First-principles data

Crystal & Space group & Theory & Magnetization M [μB per atom] \\
\hline
AlNiRu & P3m1, #156 & DFT-r2SCAN & 0.21 \\